Computed values

At the r2SCAN level, tetragonal Sn2ZnMg in P4/mmm shows a total DOS at the Fermi energy calculated with SOC of 0.38 per eV per atom.